Simulation summary

Compound	Case	Functional	Minimum F(molecule)–W(surface) distance [Å]	Elevation of the precursor's Mo above the highest non-hydrogen atom of the undisturbed layer [Å]	Bader charge of the adsorbate [e]
clean W(110)	MoF6 adsorbed on a full inhibitor layer of (dimethylamino)trimethylsilane (bound by SiMe3(NMe2) → SiC5H14N* + ½ H2; 2.0 per nm²), less one molecule per cell,, lateral cell area: 1.48 nm²	r2SCAN+rVV10	2.07	-1.4	-1.70